When rhombohedral CrTa4C5 (space group R-3m) (biaxial ε∥ = -0.5%, (10-10) plane) is calculated with DFT (PBEsol), the density of states within about 0.2 eV of the Fermi level is 0.361 states/eV per atom, the spin polarisation near the Fermi level is 15.18 %, the largest spin moment on one atom is 1.705 μB, the energy relative to the unstrained cell is 1.097 meV/atom and the mean in-plane stress, positive in tension is -3.263 GPa.
When rhombohedral AlGaNSb (space group R3m) is calculated with rev-vdW-DF2 (remark: doubtful), the density of states within about 0.2 eV of the Fermi level is 0.247 states/eV per atom and the mean Fermi velocity is 9.150 10⁵ m/s.
We ran revPBE+D3(BJ) on trigonal SnGe3 (space group P3m1) (biaxial ε∥ = +0.5%, (11-20) plane) and found that its density of states within about 0.2 eV of the Fermi level is 0.069 states/eV per atom.
When orthorhombic AlGaTa2 (space group Pmmm) (biaxial ε∥ = -1.5%, (001) plane) is calculated with DFT (PBE), the density of states within about 0.2 eV of the Fermi level is 0.393 states/eV per atom and the mean Fermi velocity is 5.802 10⁵ m/s.
When rhombohedral WZr2Hf2C5 (space group R-3m) (biaxial ε∥ = -0.5%, (0001) plane) is calculated with DFT (PBEsol), the density of states within about 0.2 eV of the Fermi level is 0.224 states/eV per atom, the energy relative to the unstrained cell is 0.993 meV/atom and the mean in-plane stress, positive in tension is -2.738 GPa.
When cubic Sn3ScSi4 (space group Pm-3m) (biaxial ε∥ = -1.5%, (001) plane) is calculated with PW91, the density of states within about 0.2 eV of the Fermi level is 0.599 states/eV per atom.
When Ge-II is calculated with TPSS, the density of states within about 0.2 eV of the Fermi level is 0.395 states/eV per atom and the mean Fermi velocity is 13.59 10⁵ m/s.
We ran DFT (PBEsol) on tetragonal AgZrGe (space group I4/mmm) (uniaxial strain ε = +0.5% along [110]) and found that its density of states within about 0.2 eV of the Fermi level is 0.287 states/eV per atom, its energy relative to the unstrained cell is 0.325 meV/atom and its uniaxial stress, positive in tension is 1.319 GPa.